the In₂Al₃P₃As₂(010) surface (Cm) (6.1-Å-thick slab) was studied in SOGGA, where its electron affinity equals 4.9 eV. Within r2SCAN meta-GGA, a (110)-oriented slab of NbAu₂Ag (ca. 8 Å thick, outermost silver exchanged for copper) is found to have a work function of 4.4 eV. Within DFT (PBEsol), I substituting for Te in Sc5Si2Te (Fmmm) (1 in 4) is found to have a density of states within about 0.4 eV of the Fermi level of 1.251 states/eV per atom. WMoCrC₃ (P3m1) was studied in DFT (PBEsol), where its energy of formation equals -0.2 eV per atom. Within AM05, Sc₂Co₃Ge (P6₃/mmc) is found to have a density of states within about 0.4 eV of the Fermi level of 1.083 states/eV per atom. Within HSE06 hybrid DFT, Al substituting for Ge (4-fold site) in a sheet of Ge2Te3 (25% Al) is found to have a density of states within about 0.4 eV of the Fermi level of 0.345 states/eV per atom. the Pd₂P(111) surface (Fm3̄m) (9.8-Å-thick slab) was studied in BEEF-vdW (remark: doubtful: it includes the strain energy of another functional's geometry), where its surface energy equals 0.7 J/m². A neutral W vacancy (14-fold site) in W8Cr (I4/mmm) (27-atom cell, W-rich) was studied in r2SCAN meta-GGA (remark: doubtful), where its defect formation energy equals 3.7 eV. Within r2SCAN meta-GGA, Y₂CoIn (Cmcm) is found to have a density of 6.133 g/cm³, a mean distance to the nearest neighbour of 2.672 Å, a lattice constant a of 3.668 Å, a lattice constant b of 14.82 Å, a lattice constant c of 7.005 Å and a mean distance from Y to its 2 nearest neighbours of 2.653 Å. Ti₄AuIn₃ (P4/mmm) was studied in DFT (PBEsol), where its density of states within about 0.2 eV of the Fermi level equals 0.874 states/eV per atom. Within r2SCAN meta-GGA, the SrCa₂Au₃(101) surface (P4/mmm) (10.3-Å-thick slab) is found to have a mean distance to the nearest neighbour of 3.025 Å, a distance between the film's outermost nuclei of 8.850 Å and a shortest distance between two atoms of 2.937 Å. Within rVV10, an ultrathin sheet of LaH₂I (R3̄m) (layer count 2) is found to have an electron affinity of 4.0 eV. Within sX-LDA, the MgCuP(001) surface (P4/nmm) (12.2-Å-thick slab) (remark: doubtful: it includes the strain energy of another functional's geometry) is found to have a surface energy of 0.9 J/m². Within N12-SX, InAl₃As₄ (P3m1) is found to have a calculated band gap of 2.0 eV. Sb substituting for Se (3-fold site) in Bi2Se3O10 (C2/c) (1 in 6) was studied in HSE06 hybrid DFT, where its calculated gap between filled and empty levels equals 1.374 eV, its net spin moment of the cell equals 1 μB and its largest spin moment on one atom equals 0.165 μB. LaNiSiN (P4/nmm) was studied in optB86b-vdW, where its density of states within about 0.2 eV of the Fermi level equals 0.489 states/eV per atom. Within DFT-LDA, a neutral germanium monovacancy (VGe) (site 1 of 7) in Sn₂Ge₇C₃ (Cm) (48 atoms per supercell) is found to have a density of states within about 0.4 eV of the Fermi level of 0.167 states/eV per atom. Within EV93, RbCl₃ (P1̄) is found to have a calculated band gap of 2.5 eV. Within r2SCAN meta-GGA, a sulfur-for-phosphorus substitution (SP) (site 3 of 4) in InAl₆P₄As₃ (R3m) (1/12 substitution) (remark: doubtful) is found to have a net spin moment of the cell of 0.467 μB and a largest spin moment on one atom of 0.021 μB. Within DFT (PBEsol), a tungsten-for-titanium substitution (WTi) (site 1 of 2) in Ni3Ti-type TiPt₃ (1/8 substitution) is found to have a density of states within about 0.4 eV of the Fermi level of 0.621 states/eV per atom. A tin-for-indium substitution (SnIn) (7-fold site) in Sr₃Au₂In₇ (C2/m) (1/21 substitution) was studied in r²SCAN+SOC, where its density of states within about 0.4 eV of the Fermi level equals 0.386 states/eV per atom. Within DFT (PBEsol), the TaNb₄(001) surface (I4/m) (8.2-Å-thick slab) is found to have a work function of 3.7 eV. Within HSE06 hybrid DFT, the ScTi₂Ga₄(101) surface (I4/mmm) (16.6-Å-thick slab) (remark: doubtful: it includes the strain energy of another functional's geometry) is found to have a surface energy of 1.6 J/m². Se substituting for Te (site 3 of 6) in CdHg3Zn2Te6 (Pm) (1 in 12) was studied in GW (G₀W₀@r²SCAN), where its calculated widest gap near the Fermi level equals 0.477 eV and its calculated gap between filled and empty levels equals 0.477 eV.